DFT results

According to RPBE//rev-vdW-DF2, the reaction SiH3CH3* → CH3* + SiH3* on Ni-terminated δ-Ni2Si(100) (axes b < a < c) precovered with 2.9 CH2CHCH2 per nm² (slab area 1.05 × 10⁻¹⁴ cm² per cell) (remark: the layer rearranges into a higher form than its reference, and a lower one may exist; the barrier may be too high, as the path starts above the reactants' lowest state; an earlier saddle may be higher) has an activation energy (Ea) relative to the adsorbed reactant state of 1.58 eV and a reverse activation energy relative to the separately adsorbed products of 0.95 eV.

At the optB88-vdW//rev-vdW-DF2 level, the reaction Ru(CH2CHCHCH2)(PhEt)* → Ru(PhEt)* + CH2CHCHCH2* on Ru(0001) precovered with 7.5 CO per nm² (1.59 nm² cell, PhEt: ethylbenzene) (remark: the same calculation in rev-vdW-DF2 missed its lab check on clean surfaces' barriers; an adsorbate's ring lies on the surface, and has nearly left its metal; an adsorbed state may be short-lived; a lower path may have been missed; only an estimate, as no saddle converged) shows an activation energy (Ea) relative to the adsorbed reactant state of 1.48 eV.

According to RPBE//rev-vdW-DF2, the reaction chd* → cyclo[CH2CHCHCHCHCH]* + H* on Rh(111) precovered with 1.9 (MeCp) per nm² (1.57 nm² cell, chd: 1,3-cyclohexadiene) (remark: the saddle is mainly another motion than the bond's breaking) has an activation energy (Ea) relative to the adsorbed reactant state of 0.40 eV.

At the optB88-vdW//rev-vdW-DF2 level, the reaction Al(N(CH3)2)2(acac)* → Al(N(CH3)2)(acac)* + N(CH3)2* on Al-terminated NiAl(100) (acac: acetylacetonate) (remark: the same calculation in rev-vdW-DF2 missed its lab check) shows an activation energy (Ea) relative to the adsorbed reactant state of 0.56 eV and an ETS − E(gas-phase reactant) of -3.71 eV.